## MgGa2SiN4 (I-42m)
GW (G₀W₀@r2SCAN) results
calculated smallest direct gap: 4.784 eV

## GaGeAs (R-3m), on the lattice of GaGeSb
DFT (PBEsol) results
remark: without LO-TO splitting
top zone-centre optical mode: 238 cm^-1

## tetragonal Hf1 S4 Si1 (I4₁/amd, tetragonal)
BEEF-vdW results
directional harmonic mean hole mass ⟨1/mh*⟩⁻¹: 1.053 m₀
isotropic shear modulus μ (Hill approximation): 43.55 GPa
Young's modulus E in the Hill approximation: 111.5 GPa
elastic tensor component C11: 138.9 GPa
elastic tensor component C12: 29.34 GPa

## trigonal Al3 Cu2 Ir1 (P3̄m1, trigonal)
BLYP results
V/N: 14.0 Å^3/atom

## tetragonal Ga1 Mn1 Ni1 (I4mm, tetragonal)
PBEsol+DMFT results
largest persistent d-electron local moment in the paramagnet: 2.815 μ_B
largest instantaneous d-shell moment m_inst: 3.164 μ_B

## tetragonal In2 Li1 Na1 Te4 (I4̄, tetragonal), sheared by +3% between the [001] and [100] axes
DFT (r2SCAN) results
lowest optical phonon frequency at Γ (imaginary shown as negative): 38.08 cm^-1
mean electronic dielectric constant ε∞: 5.981
directionally averaged long-wavelength refractive index: 2.446

## tetragonal Cu1 Rb1 S1 (I4/mmm, tetragonal)
DFT-LDA results
remark: doubtful: it includes the strain energy of another functional's geometry
ΔHf: -0.72 eV atom⁻¹

## cubic Na3 Nb1 Se4 (I4̄3m, cubic)
PBEsol+DMFT results
largest persistent d-electron local moment in the paramagnet: 0.024 μ_B
largest instantaneous d-shell moment m_inst: 1.665 μ_B

## Sc2ZnO4 (R3m), at 12 GPa
SOGGA11 results
V/N: 11.8 Å^3/atom

## monoclinic Be1 Cu2 S3 Se1 Si1 (Cm, monoclinic)
DFT (r2SCAN) results
electron effective mass: 0.42 m₀

## orthorhombic Cu1 Rh2 Ti3 (Cmmm, orthorhombic)
DFT (PBEsol) results
N(E) within ~0.2 eV of EF: 0.889 states/eV per atom
isotropic shear modulus μ (Hill approximation): 41.88 GPa
Young's modulus E in the Hill approximation: 116.9 GPa
Voigt-Reuss-Hill Poisson ratio ν_VRH: 0.396
longitudinal sound velocity vl (polycrystalline): 5.519 km s⁻¹
transverse sound velocity vt of the polycrystalline aggregate: 2.289 km s⁻¹

## cubic Ag1 Au1 Sn1 (F4̄3m, cubic)
PET-OMAD-S (machine-learned potential) results
longitudinal sound velocity vl (polycrystalline): 2.955 km s⁻¹
transverse sound velocity vt of the polycrystalline aggregate: 0.766 km s⁻¹
ΘD (elastic): 93.23 K